{"compound": "ferroelectric orthorhombic hafnium dioxide", "system": "Sc substitutional on Hf complexed with a H interstitial (Sc_{Hf}–Hᵢ), defect charge 0, C1 point symmetry", "method": "r²SCAN", "H–O bond length at the defect [Å]": 0.971, "H···O distance from the defect H atom to the nearest acceptor it points toward [Å]": 2.05, "net spin magnetic moment [Bohr magnetons]": 0}
{"compound": "cubic yttrium(III) oxide", "system": "Ge substitutional on Y complexed with a H interstitial (Ge_{Y}–Hᵢ), defect charge +2, C1 point symmetry", "method": "r²SCAN", "H–O bond length at the defect [Å]": 0.987, "H···O distance from the defect H atom to the nearest acceptor it points toward [Å]": 1.786, "net spin magnetic moment [Bohr magnetons]": 0}